Relaxed structures from a DFT study of Ti on Si's site next to a vacancy of C in SiC (P63mc)

They can include metastable forms and reference structures, such as a clean host or a free molecule. Learned potentials proposed many of the starting structures, and made any amorphous part.

A periodic cell (C199Si199Ti), relaxed in HSE06:
399
Lattice="15.3638 0 0 -7.6819 13.3055 0 0 0 20.1123" pbc="T T T"
Si -0.001 0.001 0.001
Si 3.073 0 -0.001
Si 12.29 0.001 0
Si -1.538 2.662 0
Si 1.536 2.661 0
Si 4.609 2.661 0
Si 7.682 2.661 -0.001
Si 10.754 2.661 -0.001
Si 3.073 5.322 0
Si 6.146 5.322 0.002
Si 9.219 5.322 -0.001
Si 4.609 7.983 0
Si 7.682 7.983 0
Si -6.145 10.644 -0.001
Si 6.145 10.645 0
C 0.001 -0.001 1.886
C 9.221 -0.001 1.883
C 12.293 -0.001 1.887
C -1.535 2.66 1.887
C 1.538 2.659 1.886
C 4.611 2.66 1.885
C 7.684 2.66 1.885
C 10.757 2.66 1.886
C -3.07 5.32 1.883
C 0.003 5.319 1.884
C 3.076 5.32 1.887
C 6.147 5.321 1.888
C 9.22 5.321 1.885
C -4.606 7.981 1.883
C -1.532 7.978 1.877
C 1.541 7.981 1.882
C 4.613 7.982 1.887
C 7.684 7.982 1.885
C -6.143 10.643 1.884
C -3.067 10.641 1.88
C 0.007 10.643 1.877
C 3.077 10.643 1.884
C 6.148 10.644 1.886
C -4.606 13.304 1.884
C -1.533 13.304 1.883
Si 0.002 1.773 2.515
Si 3.076 1.772 2.513
Si 6.148 1.773 2.512
Si 9.221 1.772 2.513
Si 12.293 1.773 2.515
Si -1.534 4.434 2.513
Si 1.54 4.432 2.515
Si 4.612 4.432 2.517
Si 7.685 4.434 2.515
Si 10.757 4.434 2.513
Si -3.069 7.094 2.509
Si 0.006 7.092 2.509
Si 3.077 7.094 2.514
Si 6.15 7.095 2.517
Si 9.221 7.095 2.512
Si -4.605 9.755 2.508
Si -1.526 9.752 2.499
Si 1.543 9.754 2.509
Si 4.614 9.756 2.515
Si 7.685 9.756 2.513
Si -6.143 12.417 2.511
Si -3.069 12.415 2.508
Si 0.004 12.416 2.509
Si 3.075 12.417 2.513
Si 6.148 12.417 2.515
C 0.003 1.772 4.407
C 3.078 1.769 4.405
C 6.15 1.772 4.403
C 9.222 1.772 4.406
C 12.294 1.772 4.407
C -1.532 4.433 4.406
C 1.543 4.429 4.407
C 4.615 4.429 4.411
C 7.686 4.433 4.407
C 10.758 4.434 4.406
C -3.066 7.093 4.401
C 0.012 7.088 4.399
C 3.082 7.091 4.407
C 6.154 7.094 4.411
C 9.222 7.094 4.403
C -1.516 9.746 4.383
C -4.6 9.755 4.4
C 1.549 9.751 4.399
C 4.618 9.755 4.407
C 7.689 9.756 4.405
C -6.143 12.417 4.401
C -3.066 12.412 4.4
C 0.006 12.414 4.401
C 3.077 12.416 4.406
C 6.149 12.417 4.407
Si -1.533 2.659 5.027
Si 1.542 2.654 5.028
Si 4.613 2.653 5.031
Si 7.685 2.659 5.027
Si 10.757 2.66 5.027
Si -3.068 5.321 5.026
Si 0.007 5.316 5.026
Si 3.079 5.317 5.029
Si 6.152 5.319 5.031
Si 9.222 5.32 5.027
Si -4.605 7.98 5.017
Si -1.523 7.975 5.013
Si 1.546 7.978 5.024
Si 4.617 7.981 5.029
Si 7.691 7.984 5.031
Si -6.136 10.645 5.021
Si -3.049 10.631 5
Si 0.013 10.637 5.013
Si 3.082 10.641 5.026
Si 6.154 10.643 5.028
Si -7.678 13.303 5.026
Si -4.605 13.297 5.021
Si -1.532 13.304 5.017
Si 1.54 13.303 5.026
Si 4.612 13.304 5.027
C 6.149 0.001 6.9
C 12.294 -0.001 6.914
C 1.542 2.649 6.918
C 4.612 2.646 6.923
C -1.534 2.659 6.914
C 7.684 2.659 6.913
C 10.756 2.66 6.914
C -3.069 5.321 6.913
C 0.009 5.312 6.912
C 3.08 5.314 6.916
C 6.152 5.318 6.92
C 9.221 5.321 6.913
C -4.608 7.98 6.9
C -1.515 7.967 6.897
C 1.549 7.976 6.91
C 4.62 7.981 6.916
C 7.697 7.988 6.923
C -6.135 10.648 6.904
C -3.016 10.612 6.872
C 0.025 10.634 6.897
C 3.086 10.641 6.912
C 6.159 10.646 6.918
C -7.679 13.304 6.914
C -4.607 13.295 6.904
C 1.539 13.303 6.913
Si 1.543 0.871 7.542
Si 4.603 0.861 7.542
Si 7.683 0.885 7.541
Si 10.755 0.886 7.542
Si 13.828 0.887 7.543
Si 0.005 3.54 7.543
Si 3.077 3.538 7.544
Si 6.147 3.54 7.544
Si 9.219 3.548 7.543
Si 12.292 3.548 7.542
Si -1.526 6.2 7.54
Si 1.544 6.202 7.541
Si 4.615 6.206 7.544
Si 7.69 6.212 7.544
Si 10.757 6.209 7.541
Si -3.055 8.834 7.512
Si 0.012 8.863 7.534
Si 3.082 8.867 7.541
Si 6.156 8.872 7.544
Si 9.238 8.889 7.542
Si -4.555 11.5 7.513
Si -1.496 11.534 7.512
Si 1.55 11.527 7.54
Si 4.619 11.531 7.543
Si 7.699 11.533 7.542
C 4.568 0.804 9.444
C 1.523 0.866 9.439
C 7.678 0.895 9.434
C 10.749 0.889 9.434
C 13.815 0.894 9.436
C 0.002 3.538 9.436
C 3.07 3.535 9.438
C 6.134 3.531 9.438
C 9.213 3.551 9.435
C 12.287 3.552 9.434
C -1.527 6.202 9.431
C 1.542 6.203 9.433
C 4.612 6.208 9.436
C 7.691 6.228 9.438
C 10.746 6.209 9.434
C -3.07 8.796 9.385
C 0.009 8.865 9.424
C 3.081 8.869 9.433
C 6.156 8.879 9.438
C 9.27 8.948 9.444
C 1.548 11.528 9.431
C 4.619 11.535 9.436
C -1.47 11.567 9.385
C 7.694 11.554 9.439
Ti -3.296 10.773 9.726
Si -1.532 7.987 10.046
Si -0.001 10.639 10.046
Si 12.283 0.003 10.058
Si 15.34 0.014 10.067
Si 4.587 2.633 10.068
Si 1.535 2.654 10.065
Si 7.681 2.661 10.06
Si 10.75 2.664 10.056
Si 13.821 2.667 10.058
Si -3.073 5.328 10.054
Si 0.003 5.318 10.056
Si 3.075 5.317 10.057
Si 6.144 5.323 10.059
Si 9.218 5.324 10.06
Si -4.595 7.983 10.063
Si 1.542 7.98 10.051
Si 4.615 7.984 10.057
Si 7.695 8.016 10.068
Si 3.078 10.644 10.056
Si 6.151 10.649 10.065
Si -6.147 10.735 10.145
Si -4.688 13.261 10.145
Si -1.529 13.294 10.063
Si 1.531 13.303 10.054
C 6.134 0.001 11.945
C 9.21 0.002 11.94
C 12.282 0.004 11.944
C 1.528 2.666 11.949
C 4.6 2.657 11.948
C 7.675 2.663 11.945
C 10.748 2.665 11.942
C 13.82 2.667 11.944
C -0.005 5.328 11.941
C 3.07 5.323 11.942
C 6.143 5.324 11.943
C 9.213 5.327 11.945
C 12.285 5.329 11.94
C -4.616 7.993 11.945
C -1.548 7.993 11.929
C 1.532 7.986 11.937
C 4.607 7.986 11.942
C 7.681 7.993 11.948
C -0.014 10.649 11.929
C 3.065 10.646 11.941
C 6.137 10.649 11.949
C -3.121 10.673 11.903
C 3.044 0.022 11.999
C 15.35 0.008 11.953
C 9.185 10.659 11.999
Si -1.583 9.784 12.522
Si -0.011 1.782 12.579
Si 3.06 1.791 12.596
Si 6.14 1.771 12.575
Si 9.212 1.775 12.571
Si 12.283 1.779 12.572
Si -1.543 4.443 12.57
Si 1.529 4.443 12.573
Si 4.606 4.436 12.572
Si 7.679 4.437 12.573
Si 10.75 4.44 12.571
Si -3.079 7.106 12.567
Si -0.011 7.107 12.564
Si 3.068 7.099 12.569
Si 6.143 7.099 12.572
Si 9.218 7.102 12.575
Si -4.61 9.78 12.567
Si 1.521 9.761 12.564
Si 4.599 9.76 12.573
Si 7.661 9.76 12.596
Si -6.168 12.432 12.616
Si -3.093 12.408 12.567
Si -0.011 12.419 12.567
Si 3.063 12.42 12.57
Si 6.133 12.424 12.579
C -1.55 9.765 14.439
C -0.006 1.779 14.47
C 3.066 1.786 14.48
C 6.14 1.778 14.466
C 9.213 1.776 14.462
C 12.286 1.777 14.464
C -1.542 4.44 14.462
C 1.531 4.441 14.464
C 4.606 4.438 14.463
C 7.678 4.437 14.464
C 10.75 4.438 14.462
C -3.079 7.101 14.459
C -0.007 7.102 14.456
C 3.068 7.099 14.461
C 6.141 7.098 14.463
C 9.212 7.099 14.466
C -4.621 9.761 14.467
C 1.528 9.761 14.456
C 4.602 9.76 14.464
C 7.668 9.757 14.48
C -6.158 12.426 14.492
C -3.082 12.427 14.467
C -0.007 12.422 14.459
C 3.066 12.421 14.462
C 6.138 12.421 14.47
Si 3.069 0.007 15.093
Si 6.138 0.002 15.083
Si 9.211 0.001 15.082
Si 12.283 0.003 15.086
Si 15.353 0.006 15.098
Si 1.529 2.669 15.093
Si 4.606 2.666 15.091
Si 7.677 2.663 15.085
Si 10.749 2.664 15.084
Si 13.821 2.667 15.086
Si -0.006 5.329 15.081
Si 3.069 5.326 15.084
Si 6.142 5.324 15.085
Si 9.214 5.325 15.085
Si 12.286 5.328 15.082
Si -1.544 7.995 15.072
Si 1.53 7.987 15.079
Si 4.604 7.985 15.084
Si 7.676 7.983 15.091
Si 10.749 7.989 15.083
Si -3.081 10.649 15.076
Si -0.014 10.645 15.072
Si 3.063 10.646 15.081
Si 6.135 10.647 15.093
Si 9.21 10.644 15.093
C 3.069 0.004 16.977
C 6.143 0.002 16.97
C 9.214 0.002 16.968
C 12.286 0.002 16.972
C 15.357 0.004 16.98
C 1.531 2.665 16.976
C 4.608 2.664 16.975
C 7.679 2.663 16.971
C 10.751 2.663 16.97
C 13.823 2.664 16.972
C -0.003 5.325 16.968
C 3.07 5.324 16.97
C 6.143 5.324 16.971
C 9.215 5.324 16.971
C 12.288 5.325 16.968
C -1.54 7.987 16.962
C 1.533 7.985 16.966
C 4.606 7.984 16.97
C 7.678 7.983 16.975
C 10.751 7.985 16.97
C -3.077 10.647 16.967
C -0.005 10.646 16.962
C 3.068 10.646 16.968
C 6.14 10.647 16.976
C 9.213 10.646 16.977
Si 1.533 0.89 17.603
Si 4.608 0.889 17.601
Si 7.679 0.888 17.598
Si 10.75 0.889 17.598
Si 13.821 0.891 17.603
Si 9.216 3.55 17.599
Si -0.005 3.552 17.6
Si 3.07 3.55 17.601
Si 6.144 3.55 17.601
Si 12.287 3.551 17.598
Si -1.539 6.213 17.593
Si 1.534 6.211 17.596
Si 4.607 6.211 17.599
Si 7.68 6.21 17.601
Si 10.752 6.211 17.598
Si -3.075 8.873 17.594
Si -0.004 8.872 17.592
Si 3.07 8.872 17.596
Si 6.142 8.871 17.601
Si 9.216 8.871 17.601
Si -4.611 11.533 17.599
Si -1.54 11.532 17.594
Si 1.531 11.532 17.593
Si 4.604 11.534 17.6
Si 7.678 11.533 17.603
C 1.535 0.888 19.494
C 4.61 0.888 19.492
C 7.682 0.888 19.49
C 10.754 0.888 19.49
C 13.825 0.888 19.493
C -0.001 3.548 19.491
C 3.072 3.549 19.492
C 6.146 3.549 19.493
C 9.218 3.548 19.491
C 12.29 3.549 19.49
C -1.536 6.208 19.486
C 1.537 6.209 19.489
C 4.609 6.209 19.492
C 7.681 6.209 19.493
C 10.754 6.209 19.49
C -3.073 8.87 19.487
C 0.001 8.87 19.485
C 3.073 8.87 19.489
C 6.145 8.871 19.492
C 9.218 8.87 19.492
C -4.609 11.531 19.491
C -1.536 11.531 19.487
C 1.537 11.532 19.486
C 4.608 11.532 19.491
C 7.681 11.532 19.494
Si 6.146 -0.001 20.109
Si 9.218 0 20.109
Si -3.072 5.322 20.109
Si 0 5.322 20.11
Si -4.608 7.983 20.109
Si -1.535 7.982 20.105
Si 1.537 7.983 20.108
Si -3.071 10.644 20.107
Si 0.002 10.644 20.105
Si 3.073 10.645 20.11

A periodic cell (C199Si199Ti, charge +2), relaxed in DD-r2SCAN (15.1% exact exchange):
399
Lattice="15.3472 0 0 -7.6736 13.291 0 0 0 20.0951" pbc="T T T"
Si 9.208 0 -0.002
Si 12.277 0 -0.002
Si -1.535 2.658 -0.002
Si 1.535 2.658 -0.001
Si 4.603 2.658 -0.001
Si 7.673 2.658 -0.002
Si 10.743 2.658 -0.001
Si 0 5.316 -0.002
Si 3.069 5.317 -0.001
Si 6.138 5.316 -0.002
Si 1.535 7.975 -0.002
Si 4.603 7.975 -0.002
C 0.001 -0.001 1.886
C 6.138 -0.001 1.886
C 9.208 0 1.884
C 12.278 0 1.884
C -1.535 2.657 1.884
C 1.536 2.656 1.888
C 4.602 2.656 1.888
C 7.673 2.657 1.884
C 10.743 2.657 1.884
C -3.069 5.315 1.883
C 0 5.315 1.884
C 3.069 5.316 1.884
C 6.138 5.315 1.884
C 9.208 5.315 1.883
C -4.604 7.973 1.883
C -1.535 7.974 1.884
C 1.535 7.974 1.884
C 4.604 7.974 1.884
C 7.673 7.974 1.884
C -6.139 10.632 1.886
C -3.07 10.632 1.886
C 0 10.632 1.884
C 3.069 10.633 1.883
C 6.138 10.632 1.884
C -4.604 13.289 1.887
Si -0.001 1.772 2.509
Si 3.069 1.769 2.512
Si 6.14 1.772 2.509
Si 9.208 1.772 2.509
Si 12.277 1.772 2.509
Si -1.535 4.429 2.509
Si 1.535 4.43 2.51
Si 4.603 4.43 2.51
Si 7.673 4.429 2.509
Si 10.743 4.429 2.509
Si -3.069 7.085 2.507
Si 0.001 7.087 2.508
Si 3.069 7.088 2.509
Si 6.137 7.087 2.508
Si 9.207 7.085 2.507
Si -4.604 9.742 2.502
Si -1.533 9.744 2.504
Si 1.536 9.746 2.508
Si 4.603 9.746 2.508
Si 7.671 9.744 2.504
Si -6.14 12.405 2.506
Si -3.069 12.405 2.506
Si 0.001 12.404 2.508
Si 3.069 12.405 2.509
Si 6.137 12.404 2.508
C 0 1.771 4.404
C 3.069 1.764 4.42
C 6.138 1.771 4.404
C 9.208 1.771 4.402
C 12.278 1.771 4.402
C -1.534 4.429 4.402
C 1.536 4.428 4.403
C 4.603 4.428 4.403
C 7.672 4.429 4.402
C 10.743 4.429 4.401
C -3.069 7.086 4.4
C 0.001 7.087 4.401
C 3.069 7.088 4.402
C 6.137 7.087 4.401
C 9.207 7.086 4.4
C -4.604 9.741 4.401
C -1.532 9.743 4.403
C 1.535 9.746 4.402
C 4.604 9.746 4.402
C 7.671 9.743 4.403
C -6.139 12.402 4.412
C -3.07 12.402 4.412
C 0 12.404 4.402
C 3.069 12.404 4.402
C 6.138 12.404 4.402
Si 6.146 0.002 5.015
Si 9.21 0.001 5.019
Si 12.275 0.001 5.019
Si 15.34 0.002 5.015
Si 1.53 2.661 5.02
Si 4.608 2.661 5.02
Si 7.675 2.658 5.02
Si 10.743 2.657 5.02
Si 13.81 2.658 5.02
Si 0 5.315 5.019
Si 3.069 5.317 5.021
Si 6.138 5.315 5.019
Si 9.208 5.312 5.018
Si 12.278 5.312 5.018
Si -1.532 7.967 5.015
Si 1.535 7.974 5.019
Si 4.603 7.974 5.019
Si 7.671 7.967 5.015
Si 10.743 7.963 5.012
Si -3.066 10.623 4.994
Si 0.004 10.632 5.016
Si 3.069 10.633 5.019
Si 6.134 10.632 5.016
Si 9.205 10.623 4.994
Si -4.604 13.282 5.011
C 9.209 0 6.906
C 12.277 0 6.906
C -1.534 2.658 6.908
C 1.536 2.661 6.907
C 4.602 2.661 6.907
C 7.672 2.658 6.908
C 10.743 2.657 6.907
C -3.069 5.314 6.906
C 0.001 5.316 6.906
C 3.069 5.318 6.907
C 6.137 5.316 6.906
C 9.207 5.314 6.906
C -1.532 7.97 6.904
C 1.535 7.975 6.907
C 4.604 7.975 6.907
C 7.67 7.97 6.904
C 10.743 7.966 6.904
C -3.061 10.616 6.913
C -0.001 10.632 6.907
C 3.069 10.633 6.907
C 6.139 10.632 6.907
C 9.199 10.616 6.913
C -1.531 13.289 6.906
C 7.67 13.289 6.906
C -4.604 13.277 6.984
Si -4.604 11.472 7.405
Si 1.503 0.907 7.535
Si 4.635 0.907 7.535
Si 7.682 0.89 7.535
Si 10.743 0.887 7.534
Si 13.803 0.89 7.535
Si -0.004 3.549 7.537
Si 6.142 3.549 7.537
Si 9.209 3.542 7.535
Si 12.276 3.542 7.535
Si 3.069 3.552 7.537
Si -1.534 6.196 7.531
Si 1.535 6.204 7.535
Si 4.604 6.204 7.535
Si 7.672 6.196 7.531
Si 10.743 6.19 7.532
Si -3.066 8.833 7.52
Si 9.204 8.833 7.52
Si 0.003 8.858 7.531
Si 3.069 8.861 7.533
Si 6.136 8.858 7.531
Si -1.523 11.523 7.52
Si 1.537 11.521 7.53
Si 4.601 11.521 7.53
Si 7.661 11.523 7.52
C 1.483 0.931 9.413
C 4.656 0.931 9.413
C 7.681 0.889 9.426
C 10.743 0.888 9.425
C 13.804 0.889 9.426
C 9.209 3.544 9.425
C 12.277 3.544 9.425
C -0.005 3.556 9.427
C 3.069 3.555 9.427
C 6.143 3.556 9.427
C -1.539 6.204 9.423
C 1.533 6.208 9.426
C 4.605 6.208 9.426
C 7.678 6.204 9.423
C 10.743 6.197 9.424
C -3.081 8.85 9.413
C 9.219 8.85 9.413
C -0.004 8.864 9.424
C 3.069 8.864 9.425
C 6.142 8.864 9.424
C -1.556 11.534 9.416
C 1.53 11.523 9.423
C 4.608 11.523 9.423
C 7.695 11.534 9.416
Ti -4.604 13.143 9.907
Si 10.743 2.66 10.05
Si 9.208 5.311 10.05
Si 12.278 5.311 10.05
Si 1.538 7.976 10.05
Si 4.6 7.976 10.05
Si 6.158 0.019 10.066
Si 9.214 0.005 10.053
Si 12.272 0.005 10.053
Si 15.327 0.019 10.066
Si -1.537 2.665 10.051
Si 1.533 2.69 10.059
Si 4.605 2.69 10.059
Si 7.675 2.665 10.051
Si 0 5.324 10.051
Si 3.069 5.329 10.05
Si 6.138 5.324 10.051
Si 10.743 7.949 10.057
Si -1.519 7.96 10.053
Si 7.657 7.961 10.053
Si -2.976 10.553 10.076
Si 0.015 10.623 10.056
Si 3.069 10.63 10.052
Si 6.123 10.623 10.056
Si 9.115 10.553 10.076
C 3.069 0 11.927
C 6.143 0.005 11.935
C 9.209 0.002 11.933
C 12.276 0.002 11.933
C 15.342 0.005 11.935
C -1.536 2.661 11.932
C 1.532 2.666 11.932
C 4.606 2.666 11.932
C 7.674 2.661 11.932
C 10.743 2.66 11.931
C -3.07 5.317 11.931
C -0.001 5.321 11.932
C 3.069 5.322 11.932
C 6.14 5.321 11.932
C 9.208 5.317 11.931
C -1.537 7.977 11.929
C 1.534 7.979 11.931
C 4.605 7.979 11.931
C 7.675 7.977 11.929
C 10.743 7.972 11.93
C -6.122 10.641 11.92
C -3.087 10.641 11.92
C -0.003 10.637 11.93
C 3.069 10.636 11.931
C 6.141 10.637 11.93
Si -0.003 1.782 12.567
Si 3.069 1.784 12.551
Si 6.142 1.782 12.567
Si 9.209 1.776 12.565
Si 12.276 1.776 12.565
Si -1.535 4.432 12.565
Si 1.534 4.439 12.567
Si 4.604 4.439 12.567
Si 7.673 4.432 12.565
Si 10.743 4.43 12.564
Si -3.068 7.082 12.566
Si 0.004 7.088 12.566
Si 3.069 7.092 12.565
Si 6.135 7.089 12.566
Si 9.207 7.082 12.566
Si -4.604 9.732 12.569
Si -1.52 9.739 12.566
Si 1.539 9.747 12.566
Si 4.6 9.747 12.566
Si 7.658 9.739 12.566
Si -6.144 12.422 12.562
Si -3.065 12.422 12.562
Si 0.006 12.411 12.569
Si 3.069 12.408 12.566
Si 6.132 12.411 12.569
C 3.069 1.775 14.443
C -3.07 7.09 14.45
C 9.208 7.09 14.45
C -4.604 9.748 14.446
C 4.605 9.75 14.45
C -1.539 9.751 14.445
C 7.677 9.751 14.445
C -6.14 12.406 14.445
C -3.069 12.406 14.445
C 0 1.775 14.451
C 6.138 1.775 14.451
C 9.208 1.774 14.451
C 12.278 1.774 14.451
C -1.535 4.432 14.451
C 1.535 4.434 14.451
C 4.604 4.434 14.451
C 7.673 4.432 14.451
C 10.743 4.432 14.451
C -0.001 7.092 14.451
C 3.069 7.092 14.451
C 6.139 7.092 14.451
C 1.534 9.75 14.45
C 0 12.407 14.451
C 3.069 12.407 14.451
C 6.138 12.407 14.451
Si -0.003 0.004 15.074
Si 3.069 0.005 15.069
Si 6.141 0.004 15.074
Si 9.21 0.004 15.076
Si 12.276 0.004 15.076
Si -1.536 2.661 15.075
Si 1.535 2.662 15.073
Si 4.604 2.662 15.073
Si 7.674 2.661 15.075
Si 10.743 2.66 15.075
Si -3.07 5.315 15.075
Si -0.001 5.318 15.075
Si 3.069 5.32 15.075
Si 6.139 5.318 15.075
Si 9.208 5.315 15.075
Si -4.604 7.973 15.075
Si -1.536 7.973 15.074
Si 1.535 7.977 15.075
Si 4.604 7.977 15.075
Si 7.674 7.973 15.074
Si -6.138 10.636 15.074
Si -3.07 10.636 15.074
Si 0.002 10.637 15.074
Si 3.069 10.636 15.075
Si 6.137 10.637 15.074
C 0.001 0.001 16.955
C 3.069 0.001 16.951
C 6.138 0.001 16.955
C 9.208 0.001 16.956
C 12.278 0.001 16.956
C -1.534 2.659 16.956
C 1.535 2.659 16.955
C 4.603 2.659 16.955
C 7.673 2.659 16.956
C 10.743 2.659 16.956
C -3.07 5.318 16.956
C 0 5.318 16.956
C 3.069 5.318 16.956
C 6.139 5.318 16.956
C 9.208 5.318 16.956
C -4.604 7.976 16.955
C -1.535 7.977 16.954
C 1.534 7.976 16.956
C 4.604 7.976 16.956
C 7.674 7.977 16.954
C -6.138 10.634 16.953
C -3.07 10.634 16.953
C -0.002 10.634 16.954
C 3.069 10.634 16.955
C 6.14 10.634 16.954
Si 1.535 0.888 17.584
Si 4.604 0.888 17.584
Si 7.673 0.888 17.585
Si 10.743 0.887 17.585
Si 13.812 0.888 17.585
Si 0 3.545 17.585
Si 3.069 3.546 17.585
Si 6.138 3.545 17.585
Si 9.208 3.545 17.585
Si 12.277 3.545 17.585
Si -1.535 6.203 17.584
Si 1.535 6.204 17.585
Si 4.604 6.204 17.585
Si 7.673 6.203 17.584
Si 10.743 6.202 17.584
Si -3.07 8.861 17.584
Si 0 8.861 17.584
Si 3.069 8.862 17.585
Si 6.138 8.861 17.584
Si 9.208 8.861 17.584
Si -4.604 11.521 17.583
Si -1.535 11.521 17.584
Si 1.535 11.52 17.584
Si 4.604 11.52 17.584
Si 7.673 11.521 17.584
C 1.535 0.886 19.474
C 4.603 0.886 19.474
C 7.673 0.886 19.475
C 10.743 0.886 19.474
C 13.813 0.886 19.475
C 0.001 3.544 19.475
C 3.069 3.544 19.475
C 6.137 3.544 19.475
C 9.208 3.544 19.474
C 12.278 3.544 19.474
C -1.535 6.203 19.474
C 1.535 6.203 19.474
C 4.604 6.203 19.474
C 7.673 6.203 19.474
C 10.743 6.203 19.473
C -3.07 8.861 19.474
C 0 8.861 19.473
C 3.069 8.861 19.474
C 6.139 8.861 19.473
C 9.208 8.861 19.473
C -4.604 11.519 19.474
C -1.535 11.519 19.474
C 1.534 11.519 19.474
C 4.604 11.519 19.474
C 7.674 11.519 19.474
Si 0 0 20.093
Si 3.069 0.001 20.092
Si 6.138 0 20.093
Si -3.069 5.316 20.093
Si 9.208 5.316 20.093
Si -4.604 7.974 20.091
Si -1.534 7.974 20.092
Si 7.673 7.974 20.092
Si -6.14 10.633 20.091
Si -3.069 10.633 20.091
Si 0 10.633 20.092
Si 3.069 10.633 20.093
Si 6.138 10.633 20.092
